DFT results

compound & space group & case & functional & result \\
\hline
tetragonal In$_{2}$GeTe & I$\bar{4}$2d, no. 122 & - & SG4 & elastic constant C44 24.24 GPa; Poisson's ratio (Hill average) 0.311; longitudinal speed of sound in a polycrystal 3.474 km/s; transverse speed of sound in a polycrystal 1.821 km/s; elastic Debye temperature 190.7 K \\
trigonal GaAl$_{5}$N$_{6}$ & P3m1, no. 156 & - & r2SCAN meta-GGA & lowest optical phonon at the zone centre (negative if imaginary) 98.85 cm⁻¹; mean lattice thermal conductivity at 300 K 140.3 W/(m K); lattice thermal conductivity across the c axis at 300 K 178.8 W/(m K); mean lattice thermal conductivity at 300 K with a single isotope of each element 145.0 W/(m K) \\
tetragonal Ir$_{2}$PdGa$_{3}$ & P4/mmm, no. 123 & - & WC & density of states within about 0.2 eV of the Fermi level 0.260 states/eV per atom \\
tetragonal Ba$_{4}$SbBiO & I4mm, no. 107 & - & r2SCAN+rVV10 & formation energy -1.77 eV per atom \\
trigonal ordered WSe$_{1.25}$Te$_{0.75}$ & P3m1, no. 156 & +3% uniaxial strain parallel to [1$\bar{1}$00] & rVV10 & energy relative to the unstrained cell 8.901 meV/atom; uniaxial stress, positive in tension 4.001 GPa \\
orthorhombic MgPt$_{2}$In & Cmcm, no. 63 & - & r2SCAN meta-GGA & electron-phonon coupling constant λ 0.244; electrons' mean free path at 300 K 23.46 nm \\
In2Ga3P5 & I-4m2 & - & r2SCAN meta-GGA & density 4.410 g/cm³; mean distance to the nearest neighbour 2.412 Å; lattice constant a 3.973 Å; lattice constant c 28.33 Å; mean distance from the P site to its 4 nearest neighbours 2.442 Å \\
orthorhombic HgZn$_{3}$SeTe$_{3}$ & Pmm2, no. 25 & - & r2SCAN+D3(BJ)-ATM & electron effective mass 0.09 electron masses \\